Simulation summary

| formula | symmetry | case | functional | remark | result |
|---|---|---|---|---|---|
| gaseous Mo(CO)2(PH3) | - | name: dicarbonyl(phosphine)molybdenum | ωB97M-V//ωB97X-D3(BJ) | - | Mo 4d share of the orbital emptied by vertical ionization 75 %; O 2p share of the orbital emptied by vertical ionization 10 %; C 2p share of the orbital emptied by vertical ionization 7 %; H 1s share of the orbital emptied by vertical ionization 6 %; root-mean-square radius of the orbital emptied by vertical ionization 1.7 Å |
| beta-Si3N4 | P63/m, no. 176 | Ta interstitial (Ta(i)), charge -2, spin 1/2, about C1 symmetry, nucleus: Ta with 5 N at 2.39 to 2.69 Å and 3 Si at 2.46 to 2.70 Å, part of the defect and with the most spin | HSE06 | transition-metal guests' couplings missed their lab check; a lower, rearranged state exists; the orbital term is left out, and may be large; the isotropic part lacks core polarization; in a test radical the isotropic part was over 25% off the all-electron value | axial ¹⁸¹Ta hyperfine coupling b (A∥ = a + 2b) -14.7 MHz |